Computed values

crystal, symmetry, case, method, remark, result
CdZn4S5, No. 156, ε_biax = +1% in the (0001) plane, SevenNet-l3i5+D3(BJ) (machine-learned potential), -, "energy relative to the unstrained cell 1.569 meV/atom; mean in-plane stress, positive in tension 1.205 GPa"
Y2GaVO7, No. 8, -0.75% [010] uniaxial strain, DFT (PBEsol), -, "energy relative to the unstrained cell 0.210 meV/atom; uniaxial stress, positive in tension -0.506 GPa"
Mg3CdO4, No. 221, ε_biax = -0.5% in the (111) plane, DFT (r2SCAN), -, "energy relative to the unstrained cell 1.062 meV/atom; mean in-plane stress, positive in tension -1.727 GPa"
Hf2ZrTaO8, No. 25, ε_biax = -0.5% in the (001) plane, DFT (PBE), -, "energy relative to the unstrained cell 1.130 meV/atom; mean in-plane stress, positive in tension -2.864 GPa"
ScGaO3, R32, -1.2% biaxial strain in the (0001) plane, DFT (PBE), -, "energy relative to the unstrained cell 3.692 meV/atom; mean in-plane stress, positive in tension -4.508 GPa"
In4GaP5, No. 44, -2.4% [001] uniaxial strain, MACE-MPA-0 (machine-learned potential), -, "energy relative to the unstrained cell 2.457 meV/atom; uniaxial stress, positive in tension -1.290 GPa"
SrTiO3, P4mm, "+1.6% biaxial strain in the (001) plane, other dimensions held", rigid-ion Morse (force field), doubtful, "energy relative to the unstrained cell 6.946 meV/atom; mean in-plane stress, positive in tension 5.510 GPa"
Sn7ZnO8, No. 8, -2% [100] uniaxial strain, rev-vdW-DF2, -, "energy relative to the unstrained cell 0.638 meV/atom; uniaxial stress, positive in tension -0.399 GPa"
WO3 (tungsten(VI) oxide), No. 221, -0.5% [110] uniaxial strain, DFT (PBE), -, "energy relative to the unstrained cell 0.254 meV/atom; uniaxial stress, positive in tension -1.176 GPa"
Y2Sc2AlN5, Cm, -1.2% uniaxial strain along [100], PET-MAD-S 1.6+D3(BJ) (machine-learned potential), -, "energy relative to the unstrained cell 1.801 meV/atom; uniaxial stress, positive in tension -3.997 GPa"
CoPd2Au2Cu, No. 6, "(001) in-plane biaxial strain of +2%, no out-of-plane cell relaxation", EAM (force field), -, "energy relative to the unstrained cell 13.16 meV/atom; mean in-plane stress, positive in tension 6.872 GPa"
SrIn2Ag, No. 123, +1.5% [100] uniaxial strain, DFT (PBE), doubtful, energy relative to the unstrained cell 1.024 meV/atom
Ti2NbN3, No. 164, ε_biax = +1.2% in the (0001) plane, DFT (PBE), doubtful, energy relative to the unstrained cell 3.402 meV/atom
Zr2O3S, No. 25, ε_biax = -1% in the (001) plane, DFT (PBE), -, "energy relative to the unstrained cell 2.225 meV/atom; mean in-plane stress, positive in tension -1.997 GPa"
L12 Ni3Fe, -, "(001) in-plane biaxial strain of +2%, no out-of-plane cell relaxation", EAM (force field), -, "energy relative to the unstrained cell 8.852 meV/atom; mean in-plane stress, positive in tension 6.020 GPa"
Sr3Ru2SnO9, No. 65, ε_biax = +1.5% in the (001) plane, MACE-MPA-0 (machine-learned potential), -, "energy relative to the unstrained cell 4.378 meV/atom; mean in-plane stress, positive in tension 3.472 GPa"